DFT results

CuGaBr4 [P2/m] by PET-OMAD-S+D3(BJ) (machine-learned potential) => softest optical mode frequency at q = 0 (negative if unstable) 30.99 1/cm
AgScF$_4$ [R-3m] by DFT (PBE) => softest optical mode frequency at q = 0 (negative if unstable) 73.11 1/cm
B1 zinc monoxide, uniaxially strained by -1% along [110] by DFT (PBEsol) => softest optical mode frequency at q = 0 (negative if unstable) 216.8 1/cm
ThRu$_2$Ge$_2$ [I4/mmm], uniaxially strained by +0.8% along [110] by r2SCAN meta-GGA => softest optical mode frequency at q = 0 (negative if unstable) 87.60 1/cm